First-principles data

* lone ruthenium adatom on the bare (001) facet of monoclinic-phase WO₃, adsorbed without reacting with the surface: r2SCAN+rVV10 (remark: this method missed its lab check) E_bind vs. free atom (> 0 if bound) 3.60 eV
* V_O defect in amorphous In-Nb oxide, In/Nb = 5/1, mean over sites, E_F = E_CBM, vs. ½O₂: HSE06 (remark: a learned potential made the glass; not checked against measurements; single trapped electrons weren't searched, and may be lower in hybrids; some of its traps are shallow in r2SCAN, and may ionise in a larger cell; at some sites another trap is over 1 eV lower) formation energy in charge state 0 3.56 eV
* bare (11̄02)-oriented α-Al₂O₃ substrate, ordered monolayer of the alcohol C4H10O (R-OH → RO* + H*, R = butyl, H* on a surface anion), molecular coverage 4.11 nm⁻², 1 per periodic cell: BEEF-vdW on rev-vdW-DF2 geometries (remark: this kind of calculation missed its lab check; such changes were mostly too negative) ΔΦ (vacuum level shift, no band bending) -0.36 eV
* wurtzite AlN (space group P63mc), C on Al's site, net spin 1 μB at charge +2 and 0 μB at charge +1: HISS (remark: one vibration describes it poorly; from an extrapolated curve; such values missed their lab check) dimensionless Huang–Rhys coupling constant S for the defect relaxing in charge state +2 from its charge +1 geometry 53